Simulation summary

Within r2SCAN meta-GGA, trigonal Cd4Mg2S3Se3 in P3m1 ((0001) plane strained biaxially by +1%) is found to have a total (electronic + ionic) dielectric constant of 8.5.
SbSeCl in R3m was studied in rev-vdW-DF2 (remark: without LO-TO splitting), where its highest-frequency Γ mode without LO–TO splitting equals 220 1/cm.
Within r2SCAN meta-GGA, tetragonal RhCoBaGe2 in I-4m2 is found to have an enthalpy of formation of -0.55 eV/atom.
trigonal Al2InP2As in P3m1 ((10-10) plane strained biaxially by +4.5%) was studied in GFN1-xTB (tight binding), where its strain energy Es equals 32.08 meV atom⁻¹ and its average in-plane stress (tensile positive) equals 4.780 GPa.
monoclinic CdMgSeS in Pc was studied in r2SCAN meta-GGA, where its total (electronic + ionic) dielectric constant equals 9.1.
Within r2SCAN meta-GGA, zinc-blende SiGe (uniaxial [110] strain of +0.75%) is found to have a lowest optical-branch frequency at the BZ center (negative for an imaginary mode) of 411.3 1/cm.
KBa2TaO5 in Immm was studied in DD-RSH-CAM, where its theoretical direct gap Eg,dir equals 6.181 eV.
orthorhombic ScY3As3S in Amm2 was studied in PET-OMAD-S (machine-learned potential), where its enthalpy of formation equals -1.70 eV/atom.
tetragonal GaCu2BS4 in I-4 (uniaxial [100] strain of +3%) was studied in HSE06 hybrid DFT, where its average volume per atom equals 16.7 Å³ per atom.
Within r2SCAN meta-GGA, monoclinic Cd2Cs2SSe2 in C2/m ((100) plane strained biaxially by -1%) is found to have a lowest optical-branch frequency at the BZ center (negative for an imaginary mode) of 31.28 1/cm.
rhombohedral SrBaSe2O8 in R-3 was studied in r²SCAN+D3(BJ), where its lowest optical-branch frequency at the BZ center (negative for an imaginary mode) equals 65.85 1/cm, its ε∞ (isotropic average) equals 2.834, its mean long-wavelength refractive index equals 1.683 and its refractive index difference ne − no equals -0.037.
tetragonal Ga3AuBa in I4mm was studied in r2SCAN meta-GGA, where its lowest optical-branch frequency at the BZ center (negative for an imaginary mode) equals 68.32 1/cm.
MgGeN2 in I-42d (-2.4% biaxial strain in the (110) plane) was studied in r2SCAN meta-GGA, where its average volume per atom equals 11.4 Å³ per atom.
tetragonal Al3Ag2Ta in P4mm was studied in optB88-vdW, where its average volume per atom equals 17.2 Å³ per atom.
TaNb3V4Al4 in Pmm2 (+1% biaxial strain in the (001) plane) was studied in r2SCAN meta-GGA, where its unit-cell edge length a equals 4.983 Å, its lattice parameter b equals 5.182 Å, its cell length c equals 7.297 Å, its calculated density equals 6.799 g/cm^3, its average nearest-neighbor distance ⟨dNN⟩ equals 2.665 Å and its minimum first-shell distance around Al equals 2.559 Å.
Within DFT (PBEsol), CaZnCl4 in I41/a is found to have a CBM effective mass of 0.40 mₑ.